Task: estimate the r2SCAN+rVV10, from the Fermi surface result for Li2CdGe (space group #225).
Answer: mean free-carrier plasma frequency ω_pl 6.51 eV

Q: What does r2SCAN, from the Fermi surface give for Sr2Zn3Ge (space group #25)?
A: The mean free-carrier plasma frequency ω_pl is 4.04 eV.

Task: estimate the r2SCAN, from the Fermi surface result for Sr4TlSn3 (space group #25).
Answer: mean free-carrier plasma frequency ω_pl 2.17 eV

Task: estimate the r2SCAN+rVV10, from the Fermi surface result for Ta6Co7 (space group #166).
Answer: mean free-carrier plasma frequency ω_pl 1.62 eV

Q: What does r2SCAN, from the Fermi surface give for Ti4Ir3 (space group #2)?
A: The mean free-carrier plasma frequency ω_pl is 2.58 eV.

Q: What does r2SCAN, from the Fermi surface give for Sc2PdAl (space group #123)?
A: The mean free-carrier plasma frequency ω_pl is 4.08 eV.

Task: estimate the r2SCAN, from the Fermi surface result for Cu3Au-type TiIr3.
Answer: mean free-carrier plasma frequency ω_pl 5.88 eV

Q: What does r2SCAN, from the Fermi surface give for Zr4Os2N (space group #227)?
A: The mean free-carrier plasma frequency ω_pl is 1.62 eV.

Q: What does r2SCAN, from the Fermi surface give for Sc3MgNi4 (space group R-3m)?
A: The mean free-carrier plasma frequency ω_pl is 5.47 eV.

Q: What does r2SCAN, from the Fermi surface give for Ca2HgTl (space group #225)?
A: The mean free-carrier plasma frequency ω_pl is 6.20 eV.

Task: estimate the r2SCAN+rVV10, from the Fermi surface result for SbTeSe3 (space group #11).
Answer: mean free-carrier plasma frequency ω_pl 2.88 eV

Task: estimate the r2SCAN, from the Fermi surface result for Ni5Ge (space group #67).
Answer: mean free-carrier plasma frequency ω_pl 2.55 eV

Q: What does r2SCAN, from the Fermi surface give for Zr3SiN (space group #63)?
A: The mean free-carrier plasma frequency ω_pl is 3.24 eV.

Task: estimate the r2SCAN, from the Fermi surface result for BaGe5 (space group #74).
Answer: mean free-carrier plasma frequency ω_pl 4.84 eV

Task: estimate the r2SCAN+rVV10, from the Fermi surface result for PdZnIn (space group #63).
Answer: mean free-carrier plasma frequency ω_pl 6.33 eV

Q: What does r2SCAN, from the Fermi surface give for ZrVSi (space group #129)?
A: The mean free-carrier plasma frequency ω_pl is 3.66 eV.